an SnS-type monolayer of SnTe, at +2% strain along the zigzag axis with the other axis held, relaxed from a polar start / r²SCAN+rVV10 (remark: not checked against measurements) / shortest Sn-Te distance (Sn with 5 neighbors) 2.89 Å / longest Sn-Te distance (Sn with 5 neighbors) 3.43 Å